Simulation summary

mTASK predicts that thorium(IV) phosphide [#166] has a mean electron effective mass of 0.18 electron masses.
r2SCAN gives GaAl2B2P5 [Imm2] a mean electron effective mass of 0.37 electron masses.
PBEsol gives In3Al3PAs5 [#156] a mean electron effective mass of 0.06 electron masses.
HSE06+D3(BJ) gives Mg3InAlS6 [#160] a mean electron effective mass of 0.38 electron masses.
PBEsol predicts that Sr2AuO2Cl [#166] has a mean electron effective mass of 0.61 electron masses.
PBEsol gives K4Sr4AsPBi2 [#107] a mean electron effective mass of 0.18 electron masses.
HSE06 predicts that RbKMgCl4 [#107] has a mean electron effective mass of 0.40 electron masses.
PBEsol predicts that BaSrC2O6 [#11] has a mean electron effective mass of 0.86 electron masses.